Calculated properties

Task: estimate the PBE0-D3(BJ)//ωB97X-D3(BJ) result for cleavage of the MnI(CO)3–CO bond in gas-phase MnI(CO)4 (remark: not checked against measurements; a ground state's spin is unsure).
Answer: BDE at 0 K 1.29 eV

Task: estimate the HSE06+D3(BJ)//r2SCAN+rVV10 result for Pd_4 cluster on the clean AlN(10-10) surface (lowest form found, unreacted with the surface) (remark: the same calculation in r2SCAN+rVV10 missed its lab check).
Answer: energy per atom to break the cluster up completely into isolated adatoms on the surface 0.27 eV, E_bind per atom, free-atom reference (positive = stable) 3.00 eV and splitting energy into 2-atom + 2-atom adsorbed clusters 0.63 eV

Q: What does rev-vdW-DF2 give for C6H6 on Si-precovered (17.6 nm⁻²), Si-terminated C54-TiSi2(111) (1.82 nm² cell) (remark: this method missed its lab check on clean surfaces; the layer is metastable)?
A: The adsorption energy, with more negative values meaning stronger binding is -0.45 eV.

Task: estimate the r2SCAN+rVV10//rev-vdW-DF2 result for cyclo[C(CH(CH3)2)CH(O)CHC(CH2)CHCH](ads) → cyclo[C(C(CH3)2)CH(O)CHC(CH2)CHCH](ads) + H(ads) on Ru(0001) (remark: the same calculation in rev-vdW-DF2 missed its lab check).
Answer: activation energy from the adsorbed reactant 0.79 eV

Q: What does ωB97M-V//ωB97X-D3(BJ) give for the complex of Al(C2H5)(CH3)Cl with Al(C2H5)2(CH3) formed when Al(CH3)2Cl and Al(C2H5)3 exchange ligands in the gas phase (singlet) (remark: not checked against measurements)?
A: The H_rel (298 K, separated reactants as zero) is -104.8 kJ/mol.

Task: estimate the PBE0-D3(BJ)//ωB97X-D3(BJ) result for gaseous PCl5 (name: phosphorus pentachloride) (remark: not checked against measurements).
Answer: first adiabatic ionization energy (cation fragmented but still loosely held together) 9.14 eV, vertical electron affinity EA_v 1.63 eV, adiabatic electron affinity 2.90 eV and negative-ion vertical detachment energy 3.89 eV

Q: What does PBEsol ΔSCF on r2SCAN+rVV10 geometries give for a C atom (bonded to 2 O and C) of intact adsorbed acetic acid on bare CoSi2(111), ending in a Si-Co-Si trilayer (coverage 0.91 per nm²) (remark: not checked against measurements; at best metastable, as a reacted form is lower)?
A: The C 1s CLS (reference: C bonded to 2 O and C in AcOH gas, adsorbate-free surface WF added) is -2.34 eV.

Task: estimate the optB88-vdW//rev-vdW-DF2 result for the reaction 1.321 TaSi2(s) + TaCl5(g) → 0.4643 Ta5Si3(s) + 5/4 SiCl4(g) (remark: this method missed its lab check, putting depositions too far uphill).
Answer: electronic energy change of the reaction, ΔE -0.13 eV, reaction free energy ΔG(T = 200 °C, pi = 1 bar for each gas) -0.20 eV, reaction free energy ΔG(T = 300 °C, pi = 1 bar for each gas) -0.21 eV and reaction free energy ΔG(T = 400 °C, pi = 1 bar for each gas) -0.22 eV

Q: What does rev-vdW-DF2 give for SiBr2N(CH3)2 on the Si-terminated (10-12) surface of TaSi2 (remark: this method missed its lab check)?
A: The E_form relative to CH4, NH3, SiH4, HBr and H2 gases is -1.89 eV.

Task: estimate the rev-vdW-DF2 result for acetic acid adsorbed on bare θ-TaN(0001), ending in Ta (coverage 1.12 per nm², reacted: split into C2H3O (on Ta), O (on Ta) and H (on Ta), 1 C-O and 1 O-H bonds opened) (remark: the same calculation in r2SCAN+rVV10 missed its lab check; the surface is metastable, as it has a lower form; other products may be lower).
Answer: energy change on reactive adsorption of the gas-phase molecule (negative if exothermic) -6.89 eV

Task: estimate the HSE06 on r2SCAN geometries result for an O atom (bonded to 2 Ga and 1 Zn; 3.97 Å from the defect) at interstitial H (charge +1; as a hydroxyl; nearest metals Ga at 2.4 Å, Ga at 2.5 Å, Ga at 2.8 Å, Ga at 2.8 Å and In at 3.2 Å) in non-crystalline In–Ga–Zn oxide with [In]:[Ga]:[Zn] = 2:3:1 (remark: such values missed their lab check; a learned potential made the glass).
Answer: ¹⁷O QCC (C_Q) 4.02 MHz

Task: estimate the r2SCAN-D4//ωB97X-D3(BJ) result for the gas-phase dissociative electron attachment e⁻ + SiMeBr → SiBr⁻ + CH3 (remark: not checked against measurements).
Answer: thermochemical threshold at 0 K 1.37 eV

Q: What does rev-vdW-DF2 give for adsorbed RhCl(CO)2 on Rh(111) with preadsorbed H at 11.9 atoms/nm² (1.01 nm² cell) (remark: this method missed its lab check on clean surfaces)?
A: The adsorption energy, with more negative values meaning stronger binding is -2.78 eV and the ΔE_ads relative to the clean surface (positive = weaker adsorption) is 0.80 eV.

Q: What does B2GP-PLYP-D3(BJ)//ωB97X-D3(BJ) give for gaseous GeCl3I (name: trichloroiodogermane)?
A: The ionisation energy (vertical) is 10.26 eV.

Q: What does GGA-PBEsol give for zinc-blende Al0.75Sc0.25N doped with 6.25% Ca on the cation sublattice and compensated by 2.08% vacancies on the N sublattice (stress-free, one quasi-random Al33Sc12Ca3N47 cell) (remark: the same calculation in HSE06 missed its lab check)?
A: The calculated Eg (counting any defect levels) is 1.22 eV.

Task: estimate the r2SCAN+rVV10 result for the reaction Si-O + NH3 → Si-NH2 + H-O of one molecule with one Si-O bond in Si36O75H6 model of amorphous SiO2 with a 1:6 OH-to-Si ratio (at one 1.61 Å bond picked as typical, with the attacked Si bonded to 4 O, and the leaving O to 2 Si at an angle of 156° to the bond, before the molecule comes) (remark: the glass is a bond-switching model).
Answer: net atomic charge on the attacked Si (Bader) 3.27 e and net Bader charge on the departing O -1.63 e

Task: estimate the r2SCAN+rVV10 result for the band of the Si-N stretch of NH2 bonded to Si (mixed with the motion of the slab's own bonds; 2 modes per cell) at the reacting site before the step N-H* + SiMe3(NMe2) → N-SiMe2(NMe2)* + CH4 on β-Si3N4(0001) with 6.0 NH2 and 6.0 NH per nm² (1.5 nm² cell) (remark: not checked against measurements).
Answer: IR intensity per cell with the field normal to the surface 44 km/mol

Q: What does HSEsol give for silver substituting for gallium in GaN (in its lowest form at each charge) (remark: not checked against measurements)?
A: The minimum principal component of the elastic dipole tensor for q = 0 (positive = expansive) is 7.4 eV, the second-largest principal component of the elastic dipole tensor for charge state 0 (positive if the defect expands the lattice) is 7.4 eV and the maximum eigenvalue of the elastic dipole tensor Pij for q = 0 (positive = expansive) is 12.0 eV.

Q: What does HSE06 on r2SCAN geometries give for an O atom (bonded to 2 Ga and 1 Zn; 2.94 Å from the defect) at an O vacancy holding one H (charge +1; as H on metal; the missing O was bonded to 3 Ga; nearest metals Ga at 1.7 Å, Ga at 2.0 Å, Ga at 2.7 Å, Zn at 3.2 Å and Zn at 3.2 Å) in amorphous gallium-zinc oxide (1:1 Ga:Zn) (remark: such values missed their lab check; a learned potential made the glass)?
A: The ¹⁷O QCC (C_Q) is 5.61 MHz.

Task: estimate the DD-RSH-CAM result for chromium substituting for carbon in 4H-SiC (space group P63mc) (on the 2a site with 4 Si neighbours at a mean 1.89 Å) (remark: this method missed its lab check on levels).
Answer: free-to-bound emission linewidth at 300 K (electron capture in charge state +2) 0.49 eV

Q: What does transition-state theory on optB88-vdW//r2SCAN+rVV10 give for the reaction Mo(NtBu)2(NMe2)2 → Mo(NtBu)2(NMe2)* + NMe2* (Mo(NtBu)2(NMe2)2 = bis(tert-butylimido)bis(dimethylamido)molybdenum) at a full inhibitor layer of acetic acid (bound by AcOH → C2H3O* + O* + ½ H2; 3.9 per nm²) on clean molybdenum (110) surface (1.54 nm² cell, gas at 10 Pa) (remark: not checked against measurements; from a constrained structure, not a true saddle; with estimated vibrations)?
A: The log k (base 10, k in s⁻¹) for the surface reaction from the adsorbed state at 250 °C is -10.0.

Task: estimate the transition-state theory on CCSD(T)//PBE0-D3(BJ) result for the gas-phase reaction GaMe2(NEt2) → GaMe2(NHEt) + C2H4 (remark: not checked against measurements).
Answer: log10 of the high-pressure-limit unimolecular rate constant k∞ in s⁻¹ at 200 °C -18.2, log10 of the high-pressure-limit unimolecular rate constant k∞ in s⁻¹ at 300 °C -12.6 and log10 of the high-pressure-limit unimolecular rate constant k∞ in s⁻¹ at 400 °C -8.7

Task: estimate the LAK on r2SCAN geometries result for an In atom (bonded to 5 O at 2.05 to 2.19 Å) in amorphous indium-gallium oxide (3:1 In:Ga) (defect-free, quenched sample 3) (remark: such values missed their lab check, which had only other elements; a learned potential made the glass).
Answer: ¹¹⁵In C_Q 265 MHz

Task: estimate the r2SCAN on r2SCAN+rVV10 geometries result for a Cl atom (bonded to Mo, and to 2 Cu of the surface) of intact adsorbed MoO2Cl2 on bare Cu(111) (coverage 1.14 per nm²) (remark: partly dissociated, with a bond stretched by over 18%; at best metastable, as a reacted form is lower).
Answer: atoms-in-molecules (AIM) charge on Cl in the ground state -0.57 e, Bader atomic charge q(Cl) in the core-hole final state, hole charge counted -0.04 e and gain in QTAIM electron population of the adsorbate due to the core hole (exaggerates the charge transfer) 0.61